Computed values

initially bare Si0.5Ge0.5(100), with buckled dimers (p(2×2)), after adsorbing 13.1 Br per nm², 1.23 nm² cell by r2SCAN+rVV10 (remark: a rebuilt layer, which a real surface needn't reach; from a provisional projection; one random arrangement of the alloy) → average ICOHP of intact back bonds to Ge and Si before modification, for surface Si that bonds to 1 added Br -5.34 eV, mean ICOHP of the unbroken Si–Ge and Si–Si backbonds after surface modification (surface Si bound to 1 of the added Br atoms) -5.41 eV